Computed values

[r2SCAN] indium gallium oxide (amorphous, 1 In per 2 Ga), 12 non-hydroxyl O atoms (those within 4 Å of the defect) at interstitial H (charge +1; as a hydroxyl; nearest metals Ga at 2.5 Å, In at 2.6 Å, In at 2.6 Å, In at 2.9 Å and In at 2.9 Å) (remark: not checked against measurements; a learned potential made the glass; includes a lasting rearrangement of the glass; without the cell's charged background, about 0.2 eV higher per unit of positive charge): mean initial-state O 1s binding-energy shift (relative to the same atoms without the defect) = 0.06 eV
[LDA] In-substituted AlN in the rocksalt structure (In cation-site fraction 8.33%), zero stress, one Al44In4N48 special quasirandom structure (SQS) (remark: the same calculation in r2SCAN+rVV10 missed its lab check): energy relative to the wurtzite phase = 309.4 meV per formula unit
[HSE06] beta-Si3N4 [P63/m], S on N's site, on the N site with 3 Si neighbours at a mean 1.73 Å, net spin 0 μB at charge +1 and 1 μB at charge 0 (remark: one charge is never the lowest (negative U)): transition level above valence band (+1/0) = 4.17 eV, transition level below conduction band (+1/0) = 1.60 eV
[r2SCAN] monoclinic zirconia, Co_i center: Bader charge of the Co atom (defect charge +4) = 1.54 e, Bader charge of the Co atom (defect charge +3) = 1.39 e, Bader charge of the Co atom (defect charge +2) = 1.10 e, Bader charge of the Co atom (defect charge 0) = 0.48 e, Bader charge of the Co atom (defect charge -1) = 0.14 e